First-principles data

Hf4Si2AsPTe4 (I-42m)
functional: DFT-LDA
remark: doubtful: it includes the strain energy of another functional's geometry
excess enthalpy over a mechanical mixture of P-4m2 Hf2SiAsTe2 and P-4m2 Hf2SiPTe2: 0.703 meV/atom